First-principles data

| compound | space group | system | theory | remark | result |
|---|---|---|---|---|---|
| Pt | Fm-3m | Ar migration by the interstitial mechanism, at rest Ar takes a site of Pt and pushes that atom out, at the highest saddle for diffusion in three dimensions, Ar next to 4 Pt | DFT (r2SCAN) | run without spin, though r2SCAN would give the crystal moments | minimum Ar-Pt distance 2.21 Å; separation of the argon atom from the closest ideal Ar-neighboring platinum lattice site 1.57 Å; site-to-site distance d for the Ar jump 0.72 Å |
| Cl_O in amorphous In-Ga-Zn-O (In:Ga:Zn = 5:1:3) | - | averaged over sites | HISS | a learned potential made the glass; not checked against measurements; the sites that gave a value needn't be typical | reaction energy E_r for occupying the vacant O site from ½Cl2 (charge state going from 0 to +1, electron chemical potential at the CBM, negative if downhill) -1.52 eV; reaction energy E_r for occupying the vacant O site from ½Cl2 (charge state going from +2 to +1, electron chemical potential at the CBM, negative if downhill) -1.79 eV |
| reaction TaCp2N* → TaCpN* + (Cp)* on N-terminated ε-TaN(10-11) | - | - | harmonic transition-state theory on rev-vdW-DF2 | this method missed its lab check on barriers | log10 of the reverse reaction rate per site in s⁻¹ at unit coverages and 300 °C 3.6 |
| bare Mo(110) slab | - | surface Mo atom (bonded to 10 Mo, and to N and Al of the adsorbate; 0.1 Å above the adsorbate-free surface's top heavy atom; one of 3 alike) beside intact adsorbed Al(NMe2)3, adsorbate coverage of 0.89 per nm² | r2SCAN+rVV10 | - | length of the shortest molybdenum–molybdenum bond 2.70 Å; maximum Mo–Mo bond length 3.24 Å; distance from surface Mo to the bonded N atom of the adsorbate 2.39 Å; distance from surface Mo to the bonded Al atom of the adsorbate 2.74 Å |
| C-doped tetragonal (P42/nmc) Hf0.5Zr0.5O2 with C on 1.56% of anion sites and charge-compensating O vacancies on 1.56% of O sites | - | zero stress, one Hf16Zr16CO62 special quasirandom structure (SQS) | r2SCAN+rVV10 | this method missed its lab check; the cell is held, and may deform if free | mean strain-clamped static permittivity, electronic plus ionic 53.3; minimum principal static dielectric constant (clamped, constant strain) 19.5; middle principal static relative permittivity at fixed strain 54.0; largest principal static ε_r at constant strain 86.5 |
| Mg/Ge co-substituted AlN in the layered hexagonal phase, kept flat, with cation-site fractions of 12.5% and 12.5%, respectively | - | zero stress, one Al36Mg6Ge6N48 special quasirandom structure (SQS) | DFT-PBEsol | not checked against measurements | energy above the wurtzite phase 200.7 meV per formula unit |
| α-cristobalite SiO2(101) surface with 4.9 single silanol groups per nm² | - | band of the bend of OH bonded to Si (mixed with the Si-O stretch of OH bonded to Si; motion of the slab's own bonds; the higher in wavenumber of 2 such; one mode per cell) at the reacting site before the step O-MoOCl3* + NH3 → O-MoOCl2(NH2)* + HCl (earlier: MoOCl4 binds at O-H and loses Cl as HCl), 1.6 nm² per periodic cell | DFT-PBEsol | such values missed their lab check in r2SCAN+rVV10 | ν̃_harm 942 1/cm |
| GaN(0001) with 75% of a monolayer of Cl, counted per top Ga atom | - | recoil ejection of Ga from the surface, Ga kicked along the outward surface normal, bonded by 3 Ga-N and 2 Ga-Cl bonds, 2.12 Å beneath the topmost atom, 1.05 nm² supercell, T = 0 K | DFT (r2SCAN) | not checked against measurements | energy required to fully detach neutral Ga without re-optimisation of any atomic positions 10.07 eV |